Calculated properties

The reaction [C2F3O2]* + Ru(tmm)(CO)3 → [C2F3O2]Ru(tmm)(CO)2* + CO (Ru(tmm)(CO)3 = tricarbonyl(trimethylenemethane)ruthenium) at a full inhibitor layer of CF3COOH (bound by CF3COOH → C2O2F3* + ½ H2; 6.1 per nm²), less one molecule per cell, on pristine Cu(111) (lateral cell area 1.48 nm², under 10 Pa of gas) was studied in transition-state theory on optB88-vdW//r²SCAN+rVV10 (remark: not checked against measurements; a higher saddle may lie on the way; no saddle was found; the products lie above the transition state; with estimated vibrations), where its log10 of the reactive uptake coefficient at 250 °C equals -20.3.
The reaction MoOCl4 → MoOCl4* (in which the surface's O-H bond parts) on amorphous HfO2 with 6.7 OH per nm² (1.19 nm² cell) was studied in HSE06-D3(BJ)//r²SCAN+rVV10 (remark: r2SCAN+rVV10 missed its lab check on barriers; a structure isn't fully relaxed; includes a rearrangement of the surface; its electronic state is in doubt; one patch of a glass that a learned potential made; other bonds change too), where its activation barrier from the adsorbed state equals 1.99 eV.
Within r²SCAN+rVV10, (2,4-dimethylpentadienyl)(ethylcyclopentadienyl)ruthenium adsorbed on a full inhibitor layer of ethanol (bound by EtOH → C2H5O* + ½ H2; 5.7 per nm²), less one molecule per cell, on pristine Ru(0001) (in-plane cell area 1.57 nm²) is found to have a shortest H···H distance between the molecule and an inhibitor of 2.09 angstrom, a precursor Ru height relative to the top of the undisturbed layer (highest heavy atom) of 2.7 angstrom and a net charge of the adsorbed molecule by Bader charge analysis of 0.01 e.
The reaction MoOCl4 → MoOCl3* + Cl* at a full inhibitor layer of 3-hexyne (bound by hexyne → C6H9* + ½ H2; 2.8 per nm²), less one molecule per cell, on clean TiN(100) (lateral cell area 1.78 nm², under 10 Pa of gas) was studied in transition-state theory on r²SCAN+rVV10 (remark: not checked against measurements; its electronic state is in doubt; with estimated vibrations), where its E$_a$(from adsorbed state, 400 °C) in the Arrhenius rate law equals 0.68 eV, its log10(ν / s⁻¹) of the reaction out of the adsorbed state at 400 °C equals 13.2, its log10(k/s⁻¹) from the adsorbed state at 400 °C equals 8.1, its log10 of the reverse rate constant in s⁻¹ at 400 °C equals 11.4 and its log10 of the forward rate per site in s⁻¹ at 400 °C, ignoring the reverse reaction equals 4.1.
Within ωB97M-V//r²SCAN+rVV10, the reaction O-[C3H9Si]* + HfCl4 → O-HfCl3* + [C3H9Si]Cl at a full inhibitor layer of (dimethylamino)trimethylsilane (bound by SiMe3(NMe2) + H* → SiC3H9* + C2H7N; 2.5 per nm²), less one molecule per cell, on (101) surface of α-cristobalite SiO$_2$ with 4.9 single Si-OH groups per nm² (in-plane cell area 1.63 nm²) (remark: not checked against measurements) is found to have a TS energy relative to separated reactants of 0.77 eV, an activation barrier from the adsorbed state of 2.00 eV, a reaction energy to the adsorbed products, relative to the separated reactants of -0.91 eV and a reaction energy from the separated reactants to the separated products of -0.23 eV.
Within transition-state theory on rev-vdW-DF2//r²SCAN+rVV10, the reaction MoCl5 → MoCl4* + Cl* at a full inhibitor layer of acetone (bound by acetone → C3H5O* + ½ H2; 4.7 per nm²) on pristine W(110) (lateral cell area 1.48 nm², under 10 Pa of gas) (remark: not checked against measurements; a product has no bond to the surface, and might desorb; an unconfirmed saddle; each molecule is taken to wait as the bound ion; the adsorbed precursor is ionized, so this holds only at about one per cell; the inhibitors move aside, over an unknown barrier; the product can fall back, so it assumes a further step that takes 1 s; with estimated vibrations) is found to have a log10 of the net rate per site in s⁻¹ at 250 °C, ignoring competing reactions of -4.3, a log10 of the net rate per site in s⁻¹ at 400 °C, ignoring competing reactions of -5.8 and a log10 of the net rate per site in s⁻¹ at 550 °C, ignoring competing reactions of -7.3.